Simulation summary

Formula; Case; Theory; Remark; Result
SiO2 glass with six Si atoms per OH group (represented by Si36O75H6); reaction Si-OH + CH3OH → Si-OCH3 + H2O of one molecule with one Si-OH bond, at one 1.61 Å bond picked as typical, with the attacked Si bonded to 4 O, and the leaving O to 1 H and 1 Si at an angle of 127° to the bond; r²SCAN+rVV10; "this method missed its lab check on reaction energies; the glass is a bond-switching model"; reaction energy (from the free gas and the empty glass, with the by-product removed to the gas, negative if favourable) 0.17 eV
conversion of Si3H8* and I* to SiH3SiH2SiH2* and HI* on the Si-terminated (210) facet of HfSi (unit cell with b < c < a); -; r²SCAN+rVV10//rev-vdW-DF2; "not checked against measurements; an adsorbate has partly split"; reaction energy (each species adsorbed separately) 1.10 eV
O-covered Ru(10-10) (1.1 O atoms per nm² on the terrace); etch step *Ru + *O → RuO(g) (the Ru is an adatom, and takes O from the terrace), 0.92 nm² cell; RPBE//r²SCAN+rVV10; "not checked against measurements; a structure isn't fully relaxed; its electronic state is in doubt; r2SCAN+rVV10's magnetism here may be an artefact"; reaction energy (to the adsorbed products, before desorption) -0.04 eV
elementary step Mo(CH2CHCHCH2)3* + * → Mo(CH2CHCHCH2)2(CH2CHCCH2)* + H* on Mo(110); -; RPBE//rev-vdW-DF2; this method puts whole depositions too far uphill; reaction energy (each species adsorbed separately) -0.04 eV
reaction Al(CH3)3* → Al(CH3)2* + CH3* on Al-terminated RuAl(100) precovered with 2.5 acac per nm²; 1.61 nm² cell, acac: acetylacetonate; rev-vdW-DF2; this method puts whole depositions too far uphill; reaction energy (each species adsorbed separately) 0.18 eV
Al(CH3)2_ads + RhCl(CO)2_ads → Al(CH3)2Cl_ads + Rh(CO)2_ads over Rh(100); -; RPBE//rev-vdW-DF2; this method puts whole depositions too far uphill; reaction energy (each species adsorbed separately) -0.30 eV
a-SiC:H with 42 at.% H (modeled as Si40C44H60); reaction Si-C + CH3OH → Si-OCH3 + H-C of one molecule with one Si-C bond, at one 1.88 Å bond picked as typical, with the attacked Si bonded to 3 C and 1 Si, and the leaving C to 2 H and 2 Si at angles of 101°, 113° and 116° to the bond; r²SCAN+rVV10; "this method missed its lab check on reaction energies; the glass is a bond-switching model"; reaction energy (from the free gas and the empty glass, negative if favourable) 0.32 eV
4H-SiC(000-1) slab whose top-layer C atoms are each capped with a single H; "etch step (*Si)CH3 → *SiH + CH2(g) (CH2 leaving; once the site has reacted with 2 H2), 0.98 nm² cell"; r²SCAN+rVV10; "this method missed its lab check on desorption; may include the relief of strain in an etched pit; on the hexagonally stacked one of this polytype's two terraces"; reaction energy (to the separated products) 4.41 eV
NH3* + O* → NH2* + OH* over Ir(111) at an O precoverage of 9.7 per nm²; 1.03 nm² cell; optB88-vdW//rev-vdW-DF2; "not checked against measurements; the layer rearranges into a higher form than its reference, and a lower one may exist; the search may have missed a lower arrangement of the layer"; reaction energy (each species adsorbed separately) 0.64 eV
CH4* → CH3* + H* on Al/Co-terminated CoAl(110) with 6.6 preadsorbed Al(CH3) per nm²; 0.91 nm² cell; rev-vdW-DF2; "not checked against measurements; the layer rearranges into a higher form than its reference, and a lower one may exist"; reaction energy (each species adsorbed separately) 0.76 eV
bare rutile TiO2(110); "etch step *OH + *OH → *O + H2O(g) (H2O forming from OH and a neighbouring OH; once the site has reacted with 2 HCl), 1.15 nm² cell"; RPBE//r²SCAN+rVV10; "not checked against measurements; sensitive to the slab's thickness; the initial surface may have a lower form"; "reaction energy (to the separated products) 1.02 eV; reaction energy (to the adsorbed products, before desorption) 0.27 eV"
AlH(CH3)2(ads) → Al(CH3)2(ads) + H(ads) over EtCp-precovered (3.0 per nm²) Al/Ni-terminated NiAl(110); 1.64 nm² cell; r²SCAN+rVV10//rev-vdW-DF2; this method puts whole depositions too far uphill; reaction energy (each species adsorbed separately) 0.05 eV
W(110) with 0.9 F per nm² on its terrace; etch step *WO2F + *F → WO2F2(g) (the W is an adatom, and takes F from the terrace), 1.13 nm² cell; RPBE//r²SCAN+rVV10; not checked against measurements; "reaction energy (to the adsorbed products, before desorption) -0.02 eV; desorption energy of the gaseous product 2.51 eV"
elementary step CHCHCHC* + * → CCHCHC* + H* on Pt(111); -; rev-vdW-DF2; not checked against measurements; reaction energy (each species adsorbed separately) -0.17 eV
surface reaction SiH2Cl2_ad → SiHCl2_ad + H_ad on Si-terminated Mo3Si(110) in the presence of 7.4 coadsorbed Br per nm²; 1.35 nm² cell; RPBE//rev-vdW-DF2; "not checked against measurements; an adsorbed state may be short-lived"; reaction energy (each species adsorbed separately) 1.87 eV
the reaction CCCC(C)O* → CCCCC* + O* on Al/Cu-terminated η2-CuAl(001) (axes b < c < a); -; RPBE//rev-vdW-DF2; "not checked against measurements; the surface itself rearranges"; reaction energy (each species adsorbed separately) -0.92 eV